A gain peak (mostly the scissor of NH2 bonded to Si) in the infrared difference spectrum (after less before, reacting groups only, field normal to the surface, 20 cm-1 line width) of the step NH3(g) → NH2* + H* (at the two atoms of one dimer (bare Si and bare Si)) on bare Si(001)-2×1 (slab model with a cell area of 2.4 nm²) was studied in r²SCAN+rVV10 (remark: the product may have lower forms), where its harmonic vibrational frequency equals 1554 cm⁻¹.
The W_Hf-C_O associate in baddeleyite-type hafnia (charge -1, at a 4-fold site of O, C1 symmetry, local vibrational mode: the only one, mainly a stretch of W-C) was studied in PBEsol at r²SCAN's lattice (remark: its lab check passed, but had no case like this), where its harmonic frequency equals 944 cm⁻¹.
Within rev-vdW-DF2, the band of the rock of CH3 bonded to C (the 2nd highest in wavenumber of 3 such; 3 modes per cell) at the reacting site before the step O-H* + O-Hf(NEtMe)3* → (O)2Hf(NEtMe)2* + HNEtMe (earlier: Hf(NEtMe)4 binds at O-H and loses NEtMe as HNEtMe) on amorphous SiO2 with 4.1 OH per nm² (1.5 nm² cell) (remark: such values missed their lab check in r2SCAN+rVV10; one small patch, and a learned potential made the glass) is found to have a harmonic vibrational frequency (intensity-weighted average) of 869 cm⁻¹.
Interstitial C next to interstitial C in 4H-SiC (space group P63mc) (4H polytype, charge 0, Cs symmetry, local vibrational mode: the 3rd highest of 7, mainly a stretch of C-C) was studied in HSE06 at r²SCAN's lattice, where its harmonic frequency equals 1349 cm⁻¹.